Computed values

At the a fit to the RPA's screening (on r²SCAN's bands) level, K5Li3Ba4Mg4H24 (R3m) shows a range-separation parameter of the model dielectric function of 1.19 Å⁻¹.
At the a fit to the RPA's screening (on r²SCAN's bands) level, (NH4)2Cd(NH3)2(C2O4)Cl2 (P-1) shows a range-separation parameter of the model dielectric function of 1.33 Å⁻¹.
At the a fit to the RPA's screening (on r²SCAN's bands) level, BeZn2Si3As6 (No. 33) shows a range-separation parameter of the model dielectric function of 1.22 Å⁻¹.
According to a fit to the RPA's screening (on r²SCAN's bands), AgTeO3 (P21/m) has a range-separation parameter of the model dielectric function of 1.38 Å⁻¹.
At the a fit to the RPA's screening (on r²SCAN's bands) level, CaPa2CO4 (No. 166) shows a range-separation parameter of the model dielectric function of 1.41 Å⁻¹.
According to a fit to the RPA's screening (on r²SCAN's bands), BaWS4 (No. 14) has a range-separation parameter of the model dielectric function of 1.22 Å⁻¹.
At the a fit to the RPA's screening (on r²SCAN's bands) level, Mg3BeS4 (No. 31) shows a range-separation parameter of the model dielectric function of 1.22 Å⁻¹.
At the a fit to the RPA's screening (on r²SCAN's bands) level, InAlF6 (No. 148) shows a range-separation parameter of the model dielectric function of 1.48 Å⁻¹.